Simulation summary

With HSE06, we obtain for MgIr₂Al₃ (space group P4/mmm) a density of states within about 0.2 eV of the Fermi energy of 0.237 states/eV per atom.